Computed values

Task: estimate the HSE06 result for tetragonal Ag₄HfSe₄ (I4̄2m).
Answer: optical dielectric constant 6.14, index of refraction (n) 2.48, Δn 0.047, reflectance R (hν < E_g) 0.181 and α_e 34.5 Å³ per formula unit

Task: estimate the HSE06+SOC result for conduction electrons in orthorhombic Sr₂ZnP₂ (Cmc2₁).
Answer: Seebeck coefficient at 600 K and a carrier concentration of 1e+18 cm⁻³ -526 μV/K, Seebeck coefficient at 600 K and a carrier concentration of 1e+19 cm⁻³ -330 μV/K, Seebeck coefficient at 600 K and a carrier concentration of 1e+20 cm⁻³ -153 μV/K and Seebeck coefficient at 600 K and a carrier concentration of 1e+21 cm⁻³ -62 μV/K

Task: estimate the r²SCAN+U and HSE06 result for monoclinic NaGdCoWO₆ (P2₁).
Answer: maximum longitudinal piezoelectric stress coefficient 0.74 C/m², max. longitudinal piezo coefficient d 3.3 pC/N, largest shear piezoelectric modulus d 7.1 pC/N, magnitude of the hydrostatic piezoelectric coefficient d_h 4.1 pC/N, maximum g_33 over all directions 21.7 mV m/N and maximum thickness-mode electromechanical coupling coefficient k_t² 1.5 %

Task: estimate the r²SCAN+SOC result for conduction electrons in rhombohedral NH₄Be₂(BO₃)F₂ (R3).
Answer: Seebeck coefficient at 900 K and a carrier concentration of 1e+18 cm⁻³ -566 μV/K, Seebeck coefficient at 900 K and a carrier concentration of 1e+19 cm⁻³ -368 μV/K and Seebeck coefficient at 900 K and a carrier concentration of 1e+20 cm⁻³ -182 μV/K